{"compound": "InGa3Se3S", "space_group": "P3m1", "system": "Cd substituting for In, under +2% of biaxial strain in the (0001) plane (on the ordered crystal's own axes), 1 in 4", "method": "r²SCAN+rVV10", "remark": "doubtful", "M_tot per cell [μB]": 0.000, "highest spin magnetic moment among all atomic sites [μB]": 0.000}
{"compound": "Cs2AuCuO2", "space_group": "C2/m", "system": "Zn_Cu, substituted fraction x = 1/6", "method": "DFT-PBE", "remark": "doubtful", "M_tot per cell [μB]": 0.000, "highest spin magnetic moment among all atomic sites [μB]": 0.000}
{"compound": "Li3OCl", "space_group": "Pm-3m", "system": "F substituting for O, 1 in 8", "method": "DFT-r2SCAN", "remark": "doubtful", "M_tot per cell [μB]": 0.109, "highest spin magnetic moment among all atomic sites [μB]": 0.000}
{"compound": "GaAlO3", "space_group": "R-3", "system": "Pb_Ga, substituted fraction x = 1/8", "method": "DFT-PBE", "M_tot per cell [μB]": 0.928, "highest spin magnetic moment among all atomic sites [μB]": 0.225}
{"compound": "CSiO4", "space_group": "I41md", "system": "Ga substituting for C, 25% Ga", "method": "DFT (LDA)", "M_tot per cell [μB]": 1, "highest spin magnetic moment among all atomic sites [μB]": 0.306}
{"compound": "HfSnSe4", "space_group": "P-3m1", "system": "Sb_Sn, substituted fraction x = 1/4", "method": "DFT-PBE", "remark": "doubtful: the moment doesn't fit the electron count, so bands are partly filled on this k-mesh", "M_tot per cell [μB]": 0.648, "highest spin magnetic moment among all atomic sites [μB]": 0.078}
{"compound": "K3TaO8", "space_group": "I-42m", "system": "Hf_Ta, substituted fraction x = 1/4", "method": "DFT-r2SCAN", "M_tot per cell [μB]": 1, "highest spin magnetic moment among all atomic sites [μB]": 0.097}
{"compound": "GeSi2N4", "space_group": "Cc", "system": "neutral v_N (site 3 of 4), 28 atoms per supercell", "method": "DFT (LDA)", "remark": "doubtful: the moment doesn't fit the electron count, so bands are partly filled on this k-mesh", "M_tot per cell [μB]": 0.845, "highest spin magnetic moment among all atomic sites [μB]": 0.154}
{"compound": "Cs3BrI2", "space_group": "Cmmm", "system": "neutral v_Br, 24 atoms per supercell", "method": "PBE+D3(BJ)", "remark": "doubtful", "M_tot per cell [μB]": 0.111, "highest spin magnetic moment among all atomic sites [μB]": 0.034}
{"compound": "HgTe", "space_group": "F-43m", "system": "Bi substituting for Te, 25% Bi", "method": "AM05", "remark": "doubtful: the smearing may have much effect on the result", "M_tot per cell [μB]": 0.001, "highest spin magnetic moment among all atomic sites [μB]": 0.000}
{"compound": "InGaPAs", "space_group": "R3m", "system": "neutral v_In, 28 atoms per supercell", "method": "RPBE", "remark": "doubtful", "M_tot per cell [μB]": 0.466, "highest spin magnetic moment among all atomic sites [μB]": 0.059}
{"compound": "SnGe2Si3N8", "space_group": "Pm", "system": "Al_Si (site 1 of 3), substituted fraction x = 1/6", "method": "optB86b-vdW", "remark": "doubtful: the moment doesn't fit the electron count, so bands are partly filled on this k-mesh", "M_tot per cell [μB]": 0.803, "highest spin magnetic moment among all atomic sites [μB]": 0.175}
{"compound": "antifluorite Li2Se", "system": "I_Se, substituted fraction x = 1/16", "method": "r²SCAN+D4", "remark": "doubtful", "M_tot per cell [μB]": 0.111, "highest spin magnetic moment among all atomic sites [μB]": 0.001}
{"compound": "Sc2InGaO6", "space_group": "R3", "system": "neutral v_Sc (site 2 of 2), 40 atoms per supercell", "method": "DFT-PBEsol", "M_tot per cell [μB]": 2.998, "highest spin magnetic moment among all atomic sites [μB]": 0.428}
{"compound": "cubic BAs", "space_group": "F-43m", "system": "neutral As vacancy, 32-atom cell", "method": "optB86b-vdW", "M_tot per cell [μB]": 0.994, "highest spin magnetic moment among all atomic sites [μB]": 0.097}
{"compound": "CuCrS2", "space_group": "R3m", "system": "Al_Cr, substituted fraction x = 1/7", "method": "DFT-r2SCAN", "M_tot per cell [μB]": 18, "highest spin magnetic moment among all atomic sites [μB]": 3.044}